DFT results

formula; space group; functional; result
Ag3 Te4 V1; #215; r2SCAN+rVV10; theoretical minimum direct band gap 0.91 eV
B4 Hg2 Ti3 (001) surface; #71; r²SCAN; work function Φ 4.09 eV